monoclinic ZrO2 [P2_1/c, no. 14], complex formed by an oxygen monovacancy and a chlorine substitutional on oxygen, charge +2, spin 1/2, on the O site with 3 Zr at a mean 2.09 Å and the O site with 3 Zr at a mean 2.09 Å, about C1 symmetry, nucleus: Zr with 6 O at 2.03 to 2.28 Å, 3.48 Å from the atom with the most spin by DD-PBE0 on HSE06 geometries (remark: hardly checked against measurements for such a metal; much of the isotropic part may be the PAW potential's error; the isotropic part is numerically unsure by about 3 MHz; the orbital term is left out, and may be large; the isotropic part lacks core polarization) => isotropic ⁹¹Zr HFCC -53.1 MHz
ordered Hf0.5Zr0.5O2 [Pc, no. 7], complex formed by a silicon substitutional on hafnium and a carbon substitutional on oxygen, polar orthorhombic phase, Hf and Zr in alternate (001) planes, charge +1, spin 1/2, on the O site with 2 Hf and 1 Zr at a mean 2.11 Å, about C1 symmetry, nucleus: Zr with 7 O at 2.02 to 2.87 Å and 1 C at 2.45 Å, 2.45 Å from the atom with the most spin by r2SCAN on HSE06 geometries (remark: the isotropic part is numerically unsure by about 3 MHz; the isotropic part lacks core polarization; in a test radical the isotropic part was over 25% off the all-electron value) => isotropic ⁹¹Zr HFCC 16.2 MHz